Crystal	Symmetry	Case	Method	Remark	Result
CsTcF6	R-3m	-1.5% biaxial strain in the (0001) plane	r2SCAN	doubtful: the average over energy may be far from the value at the Fermi level itself, and can even change the other way	DOS near EF (about ±0.2 eV) 1.905 states/eV per atom
TaSe₂	R3̄m	uniaxially strained by +0.8% along [11̄00]	vdW-DF2	-	DOS near EF (about ±0.2 eV) 0.739 states/eV per atom; ⟨vF⟩ 3.703 10⁵ m/s; elastic strain energy 0.471 meV atom⁻¹; applied uniaxial stress (σ > 0 for tension) 0.717 GPa
A15 Ti₃Ir	-	uniaxially strained by +1% along [001]	BLYP	-	DOS near EF (about ±0.2 eV) 1.444 states/eV per atom
Zr₂AgAuIn₄	Amm2	-	HSE06	-	DOS near EF (about ±0.2 eV) 0.359 states/eV per atom
FeRh4AuGa2	P4/mmm	-	PBEsol	-	DOS near EF (about ±0.2 eV) 0.648 states/eV per atom; spin polarization near EF -18.74 %; maximum local spin moment 3.128 μB
Ti₃Nb₃Ge₄	Amm2	-	r2SCAN	-	DOS near EF (about ±0.2 eV) 0.361 states/eV per atom
V₂MoSi₂	P4/mbm	-	PBEsol	-	DOS near EF (about ±0.2 eV) 0.872 states/eV per atom
Ca₂Au₃P	R3̄m	-	r2SCAN	-	DOS near EF (about ±0.2 eV) 0.409 states/eV per atom